formula; space group; method; plasma frequency [eV]; Fermi velocity v_F (rms) [×10⁵ m/s]; ρ_0λ product [×10⁻¹⁶ Ω m²]; min. plasma freq. [eV]; ω_p,max [eV]; ρ × λ (best axis) [×10⁻¹⁶ Ω m²]
orthorhombic SrAgAl4; Cmcm; DFT (r2SCAN); 4.26; 7.84; 22.9; 3.44; 5.35; 15.5
monoclinic Hf2ZrNi4As4; Pm; DFT (r2SCAN); 1.03; 2.13; 108; 0.78; 1.18; 77.8